* LiGd4Sn15 (R-3m): PBE+U max. atomic spin moment ms 6.940 μ_B
* BiNiY₂O₇ (Imma): PBE+U net magnetization 0.1 Bohr magnetons per atom
* SbPbPCl, 2D sheet: RPBE (remark: doubtful) density of electronic states g(E) within roughly 0.2 eV on either side of the Fermi level 0.304 states/eV per atom
* cubic Laves phase Al₂Lu (Fd3̄m): PET-OMat-S (machine-learned potential) E_f -0.5 eV atom⁻¹